DFT results

monoclinic CaPdSe2O6 in C2/c | SevenNet-l3i5 (machine-learned potential) | bulk modulus B 45 GPa
Zr3As4 in I-43d | SevenNet-l3i5 (machine-learned potential) | bulk modulus B 138 GPa
CoSb<sub>2</sub>O<sub>6</sub> in P-31m, no. 162 | N12 | bulk modulus B 143 GPa
Rb4ZrTiAs4 in I222 | PET-OMat-S (machine-learned potential) | bulk modulus B 19 GPa
pyrite-type SiO2 in Pa-3 | AM05 | bulk modulus B 331 GPa [experimental value: SiO2 (amorphous, silica glass): bulk modulus 37 GPa]
Be2IrZnO6 in R-3 | MACE-MPA-0 (machine-learned potential) | bulk modulus B 137 GPa
TaNi<sub>2</sub>LuO<sub>6</sub> in R3, no. 146 | HSE06 | bulk modulus B 177 GPa
antifluorite Li<sub>2</sub>Se | MACE-MPA-0 (machine-learned potential) | bulk modulus B 36 GPa
CoPdN3 in R3c | PET-OMAD-S (machine-learned potential) | bulk modulus B 249 GPa
Al<sub>4</sub>InP<sub>4</sub>As in I-4, no. 82 | MACE-MPA-0 (machine-learned potential) | bulk modulus B 90 GPa
AuCuSr<sub>4</sub>As<sub>2</sub> in P4/mmm, no. 123 | r2SCAN | bulk modulus B 44 GPa
SnIn<sub>3</sub>Cu<sub>8</sub> in R3m, no. 160 | PBEsol | bulk modulus B 118 GPa
LaGeNbO<sub>6</sub> in P-31c, no. 163 | SevenNet-l3i5 (machine-learned potential) | bulk modulus B 135 GPa
Ni<sub>2</sub>RuInC in P4/mmm, no. 123 | r2SCAN | bulk modulus B 222 GPa
Ti2PbN in R-3m | PET-MAD-S 1.6 (machine-learned potential) | bulk modulus B 111 GPa
C<sub>5</sub>H<sub>5</sub>NSe<sub>3</sub> in P-1, no. 2 | r²SCAN+D3(BJ) | bulk modulus B 11 GPa
Ga4Al3P4As3 in Imm2 | PBEsol | bulk modulus B 79 GPa
ZnCd<sub>2</sub>Mg<sub>3</sub>Se<sub>6</sub> in P-4m2, no. 115 | PET-MAD-S 1.6 (machine-learned potential) | bulk modulus B 50 GPa
Al<sub>4</sub>PAs<sub>3</sub> in Amm2, no. 38 | PBEsol | bulk modulus B 76 GPa
Ag<sub>3</sub>Co in Pm-3m, no. 221 | EAM (force field) | bulk modulus B 126 GPa
CoV<sub>5</sub> in Cmmm, no. 65 | PET-OMat-S (machine-learned potential) | bulk modulus B 189 GPa
wurtzite CdTe in P63mc | PET-MAD-S 1.6 (machine-learned potential) | bulk modulus B 38 GPa [experimental value: CdTe (F-43m): bulk modulus 42.9 GPa]
Ta8Ru3Cu in P4/mmm | PBEsol | bulk modulus B 241 GPa
LiScHfCoCu2Al3 in Pm | PBEsol | bulk modulus B 103 GPa